{"compound": "orthorhombic CsNa2As", "space_group": "Pmmn", "system": "(0 1 1) slab", "method": "r2SCAN+rVV10", "specific surface energy [J/m²]": 0.29}
{"compound": "orthorhombic LaOs2B2", "space_group": "Fddd", "method": "r2SCAN+rVV10", "enthalpy of formation [eV atom⁻¹]": -0.49}
{"compound": "monoclinic Be2GaSi2N5", "space_group": "P21", "method": "hybrid DFT (HSE06)", "calculated VBM–CBM gap [eV]": 5.93}
{"compound": "rhombohedral AgIn27As27I", "space_group": "R3", "method": "hybrid DFT (HSE06)", "mean atomic volume [Å³ per atom]": 28.8}